Simulation summary

Q: What does DFT (r2SCAN) give for a (110) surface slab of AlCuCoIr (thickness of about 8 Å, with substitution of the outermost Al by Ga)?
A: The density of states within about 0.2 eV of the Fermi level is 0.597 states/eV per atom, the spin polarisation near the Fermi level is -25.50 % and the largest spin moment on one atom is 1.994 μB.

Task: estimate the r²SCAN+SOC result for tetragonal MoGeSi (P4/nmm).
Answer: density of states within about 0.2 eV of the Fermi level 0.120 states/eV per atom

Task: estimate the DFT (PBEsol) result for a (110) film of TiRh8 (about 11 Å thick ({100} on the underlying cubic axes), with Pt for the outermost Rh).
Answer: density of states within about 0.2 eV of the Fermi level 1.103 states/eV per atom

Task: estimate the DFT (r2SCAN) result for the (001) surface of Zr2RhNi6 (C2/m) (6.0 Å film).
Answer: density of states within about 0.2 eV of the Fermi level 1.500 states/eV per atom

Task: estimate the DFT (LDA) result for a two-dimensional crystal of monoclinic HfTe5 (Cm) (3-layer-thick film).
Answer: density of states within about 0.2 eV of the Fermi level 0.046 states/eV per atom

Q: What does HISS give for a (11-20) slab of hexagonal Cd2Th (P6/mmm) (film 5.0 angstroms in thickness) (remark: doubtful)?
A: The density of states within about 0.2 eV of the Fermi level is 0.889 states/eV per atom.

Task: estimate the DFT (PBEsol) result for the (110) surface of Ca4ZrPd5 (P4/mmm) (9.7 Å film) (remark: doubtful).
Answer: density of states within about 0.2 eV of the Fermi level 0.534 states/eV per atom

Task: estimate the SG4 result for a (100) film of AuCu2Zn (about 8 Å thick).
Answer: density of states within about 0.2 eV of the Fermi level 0.298 states/eV per atom

Q: What does N12 give for tetragonal Pd2Pt3 (I4/mmm)?
A: The density of states within about 0.2 eV of the Fermi level is 1.962 states/eV per atom.

Q: What does optB88-vdW give for a (110) film of Ag3Al7 (about 12 Å thick ({551} on the underlying cubic axes))?
A: The density of states within about 0.2 eV of the Fermi level is 0.379 states/eV per atom.

Q: What does DFT (r2SCAN) give for a (100) surface slab of Rh3Cr (with a thickness of about 8 Å) (remark: doubtful)?
A: The density of states within about 0.2 eV of the Fermi level is 1.308 states/eV per atom, the spin polarisation near the Fermi level is 34.60 % and the largest spin moment on one atom is 3.546 μB.

Q: What does DFT (r2SCAN) give for the (11-20) surface of PtNi3 (R-3m) (7.8 Å film)?
A: The density of states within about 0.2 eV of the Fermi level is 0.983 states/eV per atom, the spin polarisation near the Fermi level is -68.71 % and the largest spin moment on one atom is 0.975 μB.

Q: What does DFT (PBEsol) give for a (100) slab of orthorhombic CoNbGe (Pnma) (film 9.4 angstroms in thickness)?
A: The density of states within about 0.2 eV of the Fermi level is 0.581 states/eV per atom.

Q: What does DFT (r2SCAN) give for tetragonal IrLaSbO (P4/nmm)?
A: The density of states within about 0.2 eV of the Fermi level is 0.310 states/eV per atom.

Task: estimate the HISS result for a (100) slab of tetragonal Cu4Ni4Pd (I4/mmm) (film 7.6 angstroms in thickness).
Answer: density of states within about 0.2 eV of the Fermi level 0.262 states/eV per atom, spin polarisation near the Fermi level -3.68 % and largest spin moment on one atom 1.059 μB

Q: What does hybrid DFT (HSE06) give for a (101) slab of tetragonal In5Rh4Ir (P4/mmm) (film 12.2 angstroms in thickness)?
A: The density of states within about 0.2 eV of the Fermi level is 0.352 states/eV per atom.